Calculated properties

[LAK on r2SCAN geometries] Zn2SnO4 (P4122) with Mo on 25% of the Sn sites (3.1×10²¹ cm⁻³), periodic array of neutral dopants, at the undoped r2SCAN lattice, no spin-orbit coupling (remark: not checked against measurements): mean energy of the minority-spin Mo d level in the conduction band above the valence band edge = 4.21 eV, E_min − E_VBM of the minority-spin Mo d level in the conduction band = 3.57 eV, upper edge of the minority-spin molybdenum d level in the conduction band above the valence-band maximum = 4.92 eV, minority-spin Mo d-level occupancy in the CB = 0.0 %, fraction of the minority-spin Mo d conduction-band state localized on Mo = 75 %